Calculated properties

ordered GeSe0.75S0.25, sheet / PBEsol / E_vac − E_CBM 3.43 eV